Crystal, Space group, Theory, Remark, Result
SnVO2, "R-3m, no. 166", "r2SCAN+DMFT at 600 K, paramagnetic, with an assumed rate for phonons", "with mostly assumed scattering, and sensitive to the k-mesh", DMFT Seebeck coefficient at 600 K -1 uV/K
chalcopyrite ZnGeSb2(001) surface, -, r2SCAN meta-GGA, may be polar, γ_surf 0.64 J/m^2
MoB2S4, R-3m, "MPB, on r2SCAN+rVV10 with the gap of HSE06", -, minimum pitch between two waveguides at 1310 nm 955 nm
HgCdZn, "Ama2, no. 40", G₀W₀@r2SCAN, -, G0W0 electron lifetime at 2 eV 18.5 fs; G0W0 electron inelastic scattering length at 2 eV 25.9 nm; G0W0 electron inelastic scattering length at 5 eV 4.1 nm; G0W0 quasiparticle lifetime of holes 2 eV below the Fermi level 13.5 fs; G0W0 hole inelastic mean free path at 2 eV 18.4 nm
GaAlGe2Si4Te2, "R3m, no. 160", r2SCANh, -, net magnetic moment μ 0.00 μB per atom
ZrNb2N, "I4/mmm, no. 139", "a learned potential, on a structure that the potential relaxed and DFT didn't", -, "MLIP-relaxed volume (no DFT relaxation) 15.44 Å^3/atom; E_f (MLIP energy and geometry, not DFT-relaxed) -0.900 eV/atom; ΔE_MLIP vs. competing phases (MLIP-relaxed, not DFT-relaxed) 56 meV/atom"
Sc2BiTe, "Pbcm, no. 57", r2SCAN+rVV10, -, ΔE_f -1.13 eV/atom
Ca2YN2, "R-3m, no. 166", r2SCAN+rVV10, -, optical transmission window width above the lowest-energy plasmon 0.71 eV; hyperbolic bandwidth 0.82 eV; metric chroma (C*) 6; lightness L* 56; red–green coordinate a* -5; color coordinate b* -3